Simulation summary

wurtzite GaN (P63mc), B on Ga's site next to Cd on Ga's site, charge -1 by DFT-r2SCAN (remark: such values missed their lab check) -> initial-state N 1s binding-energy shift from the perfect crystal (one atom 1.1 Å from the defect's centre) -0.76 eV, initial-state N 1s binding-energy shift from the perfect crystal (mean over 2 atoms 2.3 Å from the defect's centre) -0.15 eV, initial-state N 1s binding-energy shift from the perfect crystal (one atom 2.7 Å from the defect's centre, the lower in value of 2 sorts there) -1.04 eV, initial-state N 1s binding-energy shift from the perfect crystal (one atom 2.7 Å from the defect's centre, the higher in value of 2 sorts there) -0.95 eV, initial-state N 1s binding-energy shift from the perfect crystal (one atom 3.1 Å from the defect's centre) -0.17 eV, initial-state N 1s binding-energy shift from the perfect crystal (one atom 3.6 Å from the defect's centre, the lower in value of 2 sorts there) -0.91 eV